Simulation summary

## MnMo2Cl6 [P42/mmc]
r²SCAN+U results
E(lowest non-FM order) − E(FM): -56.4 meV per magnetic atom